First-principles data

As8Se9 [R-3m], keeping the As8Te9 lattice by revPBE+D3(BJ) (remark: doubtful) -> DOS near E_F (about ±0.4 eV) 0.133 states/eV per atom
Hf2HgN2 [P4mm], keeping the Ti2HgN2 lattice by PBE -> theoretical energy gap 0.00 eV
HfZrVN3 [P-3m1] by revPBE -> DOS near E_F (about ±0.4 eV) 0.508 states/eV per atom, spin polarisation of the electronic states near the Fermi level 21.38 %, largest local magnetic moment (spin contribution) 0.761 μB
O8TiVW2 [Immm] by PBE (remark: not the ground state) -> magnetic moment 0.20 μB/atom